## KSb$_{3}$S$_{5}$ (space group #14)
DFT (r2SCAN) results
high-frequency dielectric constant: 7.83